Computed values

NiMgO2 in R-3m, temperature: 300
functional: Boltzmann equation in r2SCAN+U
mean width of the phonons, as a share of their frequency, at 300 K by the Boltzmann equation in r2SCAN+U: 1.10 %
share of the lattice thermal conductivity that is tunnelling between modes at 300 K by the Boltzmann equation in r2SCAN+U: 1.00 %

Cs2Sb in Pnma
functional: r2SCAN+rVV10
density: 4.54 g/cm³
cohesive energy: 2.07 eV/atom

Pt3Cu4O8 in R-3m
functional: r2SCAN+U
shear modulus: 40 GPa
Young's modulus: 109 GPa

BF13SOC2 in P1, gap: G0W0
functional: G0W0@r2SCAN
computed least direct gap by G0W0, before the exciton: 11.31 eV